1. Ni<sub>2</sub>Si [No. 62], phosphorus trapped by the nickel vacancy, the lowest of the inequivalent Ni sites: RPBE on rescaled r2SCAN geometries (remark: not checked against measurements; the lowest interstitial has a host atom off its site, which may take a high barrier to reach; in the undisturbed crystal it would dissolve less, bind to vacancies more strongly and perhaps move faster; includes the vacancy's move to another kind of site) log10 of the vacancies per host atom needed to trap half of the P (100 °C) -30.2, log10 of the vacancies per host atom needed to trap half of the P (400 °C) -17.0, log10 of the vacancies per host atom needed to trap half of the P (800 °C) -10.9